Simulation summary

With r2SCAN, we obtain for Cu2AlBS4 (#82) a valence-band separation E_v1 − E_v2 of 0.13 eV. Calculations on Cs2NaPCl6 (#225) with r2SCAN+rVV10 yield a valence-band separation E_v1 − E_v2 of 1.03 eV. With r2SCAN, we obtain for Ag2InBSe4 (#82) a valence-band separation E_v1 − E_v2 of 0.81 eV. With r2SCAN, we obtain for RuMo2Se4 (#2) a valence-band separation E_v1 − E_v2 of 0.10 eV. With r2SCAN+rVV10, we obtain for Rb2CeNd2Se6 (#12) a valence-band separation E_v1 − E_v2 of 0.00 eV. Calculations on Cs2NaSmBr6 (Fm-3m) with r2SCAN+rVV10 yield a valence-band separation E_v1 − E_v2 of 0.00 eV. With r2SCAN+rVV10, we obtain for KCaAsS4 (#11) a valence-band separation E_v1 − E_v2 of 0.02 eV. With r2SCAN+rVV10, we obtain for C22H18N4O4 (#2) a valence-band separation E_v1 − E_v2 of 0.26 eV. With r2SCAN, we obtain for barium disilicate (BaSi2O5) (#62) a valence-band separation E_v1 − E_v2 of 0.00 eV. With r2SCAN+rVV10, we obtain for C6H5F3N2OS (#62) a valence-band separation E_v1 − E_v2 of 0.00 eV. With r2SCAN, we obtain for RaCa2In6O12 (#174) a valence-band separation E_v1 − E_v2 of 0.01 eV. Calculations on KNaGa2Br8 (R-3) with r2SCAN+rVV10 yield a valence-band separation E_v1 − E_v2 of 0.00 eV. With r2SCAN, we obtain for Rb4ZnH6 (#8) a valence-band separation E_v1 − E_v2 of 0.24 eV. Calculations on Rb4AgI2Br (#10) with r2SCAN+rVV10 yield a valence-band separation E_v1 − E_v2 of 1.84 eV. Calculations on SrCaTe2 (P63/mmc) with r2SCAN+rVV10 yield a valence-band separation E_v1 − E_v2 of 0.14 eV. Calculations on C12H8O3 (#2) with r2SCAN+rVV10 yield a valence-band separation E_v1 − E_v2 of 0.22 eV. With r2SCAN+rVV10, we obtain for C17H16BrNO3S (P-1) a valence-band separation E_v1 − E_v2 of 0.20 eV. Calculations on NaSn(CO3)(PO4) (#11) with r2SCAN yield a valence-band separation E_v1 − E_v2 of 0.00 eV. With r2SCAN, we obtain for ilmenite-type NaNbO3 (R-3) a valence-band separation E_v1 − E_v2 of 0.00 eV. Calculations on Fr2CeAg2Te4 (#12) with r2SCAN+rVV10 yield a valence-band separation E_v1 − E_v2 of 0.23 eV. Calculations on K2Mg2TeO6 (#12) with r2SCAN yield a valence-band separation E_v1 − E_v2 of 0.15 eV. Calculations on LiScSi2O6 (C2/c) with r2SCAN yield a valence-band separation E_v1 − E_v2 of 0.00 eV. Calculations on Ba2Mg2CuP3 (#194) with r2SCAN yield a valence-band separation E_v1 − E_v2 of 0.00 eV. With r2SCAN+rVV10, we obtain for (H3O)SO3F (#62) a valence-band separation E_v1 − E_v2 of 0.00 eV.